DFT results

PBE-D3(BJ) run on SiO2 of zeolite framework type ATO at a temperature of 295 K and a pressure of 8 bar finished: excess energy over the quartz structure = 8.5 kJ/mol per T